{"formula": "Ni3AgAu2In6", "sg": "R-3", "case": "+3% biaxial strain in the (0001) plane", "xc": "PET-MAD-S 1.6 (machine-learned potential)", "E_strained − E_unstrained [meV per atom]": 13.95, "half-trace of the in-plane stress tensor (compression negative) [GPa]": 3.599}
{"formula": "CaIn2PbBr6", "sg": "R3", "case": "-3% uniaxial strain along [0001]", "xc": "DFT (PBEsol)", "E_strained − E_unstrained [meV per atom]": 0.828, "uniaxial stress σ (positive in tension) [GPa]": -0.243}
{"formula": "MgHgS2", "sg": "R-3m", "case": "+0.5% biaxial strain in the (0001) plane", "xc": "DFT (PBEsol)", "E_strained − E_unstrained [meV per atom]": 0.256, "half-trace of the in-plane stress tensor (compression negative) [GPa]": 0.341}
{"formula": "Sr3Al2O6", "sg": "I4/mmm", "case": "+1.6% biaxial strain in the (001) plane", "xc": "DFT (r2SCAN)", "E_strained − E_unstrained [meV per atom]": 6.100, "half-trace of the in-plane stress tensor (compression negative) [GPa]": 4.816}
{"formula": "NaCuHgSnSe4", "sg": "I-4", "case": "+1.2% biaxial strain in the (110) plane", "xc": "SevenNet-0 (machine-learned potential)", "E_strained − E_unstrained [meV per atom]": 1.307, "half-trace of the in-plane stress tensor (compression negative) [GPa]": 0.622}
{"formula": "CdHg3Te4", "sg": "I-42m", "case": "+6.75% shear strain between [001] and [110]", "xc": "DFT (LDA)", "E_strained − E_unstrained [meV per atom]": 10.39, "shear stress component [GPa]": 1.479}
{"formula": "monoclinic Cu2SiS3", "sg": "Cc", "case": "+3.6% uniaxial strain along [001], other dimensions held", "xc": "DFT (r2SCAN)", "E_strained − E_unstrained [meV per atom]": 9.967, "uniaxial stress σ (positive in tension) [GPa]": 4.943}
{"formula": "MgLaCu2", "sg": "Fm-3m", "case": "+1.2% biaxial strain in the (111) plane", "xc": "r2SCAN-L", "remark": "doubtful", "E_strained − E_unstrained [meV per atom]": -0.679}
{"formula": "MgGeO3", "sg": "P2_1/m", "case": "+3.6% biaxial strain in the (001) plane", "xc": "rVV10", "E_strained − E_unstrained [meV per atom]": 22.46, "half-trace of the in-plane stress tensor (compression negative) [GPa]": 7.890}
{"formula": "TaPd2", "sg": "Cmcm", "case": "+0.8% biaxial strain in the (001) plane", "xc": "r2SCAN-L", "remark": "doubtful", "E_strained − E_unstrained [meV per atom]": 2.497, "half-trace of the in-plane stress tensor (compression negative) [GPa]": 3.115}
{"formula": "HgCd4SeTe4", "sg": "R3m", "case": "-0.75% biaxial strain in the (0001) plane", "xc": "Stillinger-Weber (force field)", "E_strained − E_unstrained [meV per atom]": 0.944, "half-trace of the in-plane stress tensor (compression negative) [GPa]": -0.631}
{"formula": "CdZn3Te4", "sg": "P-4m2", "case": "+1.6% biaxial strain in the (001) plane, other dimensions held", "xc": "DFT (LDA)", "E_strained − E_unstrained [meV per atom]": 4.815, "half-trace of the in-plane stress tensor (compression negative) [GPa]": 1.592}
{"formula": "Ca2SSe", "sg": "R-3m", "case": "-0.75% uniaxial strain along [0001]", "xc": "MS-PBEl", "E_strained − E_unstrained [meV per atom]": 0.343, "uniaxial stress σ (positive in tension) [GPa]": -0.591}
{"formula": "VPd7", "sg": "I4/mmm", "case": "-1% uniaxial strain along [110]", "xc": "GFN1-xTB (tight binding)", "E_strained − E_unstrained [meV per atom]": 0.365, "uniaxial stress σ (positive in tension) [GPa]": -1.037}
{"formula": "LiBa4CuC2O10", "sg": "I-42m", "case": "+1.5% uniaxial strain along [100]", "xc": "DFT (PBEsol)", "E_strained − E_unstrained [meV per atom]": 1.153, "uniaxial stress σ (positive in tension) [GPa]": 1.784}
{"formula": "alpha-quartz GeO2", "sg": "P3121", "case": "+2.25% shear strain between [1-100] and [11-20]", "xc": "DFT (r2SCAN)", "E_strained − E_unstrained [meV per atom]": 0.416, "shear stress component [GPa]": 0.436}